DFT results

Hf2LiGa in Fm-3m (on the lattice of Hf2CuGa) was studied in LDA, where its DOS within ~0.2 eV of E_F equals 0.436 states/eV per atom and its average electron speed at the Fermi level equals 3.544 10⁵ m/s.

orthorhombic CaB₂C₂ in No. 58 was studied in r²SCAN, where its formation energy from the elements equals -0.34 eV/atom.